Calculated properties

formula; symmetry; method; result
K₄Ba₂GeSb₄; Cc; r2SCAN+rVV10; "average partial charge on potassium by Bader partitioning 0.74 e; average partial charge on barium by Bader partitioning 1.29 e; average partial charge on germanium by Bader partitioning -0.08 e; average partial charge on antimony by Bader partitioning -1.37 e"
Sr2AlRhO6; Fm-3m; r²SCAN; "average partial charge on strontium by Bader partitioning 1.63 e; average partial charge on aluminum by Bader partitioning 2.60 e; average partial charge on rhodium by Bader partitioning 1.81 e; average partial charge on oxygen by Bader partitioning -1.28 e"
Sr3CrTi2O9; C2/m; r2SCAN+U; "average partial charge on strontium by Bader partitioning 1.63 e; average partial charge on chromium by Bader partitioning 2.10 e; average partial charge on titanium by Bader partitioning 2.37 e; average partial charge on oxygen by Bader partitioning -1.30 e"
RbAmSe₄; P4/nbm; r2SCAN+rVV10; "average partial charge on rubidium by Bader partitioning 0.80 e; average partial charge on americium by Bader partitioning 1.59 e; average partial charge on selenium by Bader partitioning -0.60 e"